Calculated properties

BiSb2Te4 (space group R-3m), 121Sb nuclear gamma resonance (NGR) spectrum by r²SCAN+rVV10 → Sb IS vs. InSb -5.54 mm/s, quadrupole coupling eQV_zz at the Sb site 2.76 mm/s, zz component of the Sb electric-field-gradient tensor in its principal axis system -6.30 ×10²¹ V/m², antimony electric field gradient (EFG) asymmetry parameter 0.00
Zr3TiIn intermetallic (space group Cmcm) by r²SCAN → volume-normalised absorption cross-section of a small spherical particle in water over 400–700 nm 15 μm²/μm³, volume-normalised absorption cross-section of a small spherical particle in water over 700–1350 nm 4.2 μm²/μm³
thallium chromium fluoride (Tl2CrF6) (space group P-3m1) by r²SCAN+U shifted to the HSE06 gap → theoretical offset of the absorption onset above the band gap 0.13 eV, photon energy at which the direct absorption coefficient reaches 10 μm⁻¹ 4.60 eV, α at 589 nm (direct transitions only) 0.00 per μm, ideal solar cell efficiency for a 0.5 μm thick absorber with direct absorption only 7.9 %
Rb2KWF6 (space group Fm-3m) by r²SCAN+U → total magnetic moment per atom 0.30 μB/atom
TiV6Fe2 intermetallic (space group C2/m) by r²SCAN → average Bader volume per Ti atom 10.3 Å³, average Bader volume per V atom 12.3 Å³, average Bader volume per Fe atom 15.9 Å³
NaAmO5C (space group P6_3/mmc) by r²SCAN → first-neighbor distance r(C–O) 1.29 Å, first-neighbor distance r(Am–O) 1.80 Å, first-neighbor distance r(Na–O) 2.82 Å
calcium yttrium molybdenum oxide (CaYMo2O8) (space group I-4) by r²SCAN+U → average Bader volume per Ca atom 11.3 Å³, average Bader volume per Y atom 12.0 Å³, average Bader volume per Mo atom 10.1 Å³, average Bader volume per O atom 13.5 Å³
lithium strontium uranium sulfide (Li3Sr2US6) (space group C2/m) by r²SCAN → number of electrons in occupied 6d states per U atom 2.7, number of electrons in occupied 5f states per U atom 2.8, uranium 5f band centre (filled states only, valence band top at zero) -0.86 eV, number of electrons in occupied 3p states per S atom 5.0, sulfur 3p band centre (filled states only, valence band top at zero) -1.89 eV
Ba2MnTe2F2 (space group P-4m2) by r²SCAN+rVV10 → theoretical E_gap 1.98 eV
rubidium mercury iridium fluoride (RbHgIrF6) (space group P312) by r²SCAN → CBM effective mass 1.20 m0
magnesium platinum copper silicide (Mg2Pt4CuSi3) (space group P-4m2) by r²SCAN → ε1 at 633 nm -11, Im(ε) at 633 nm 18
Zr2Nb intermetallic (space group P4/nmm) by r²SCAN → average Bader volume per Zr atom 21.9 Å³, average Bader volume per Nb atom 20.7 Å³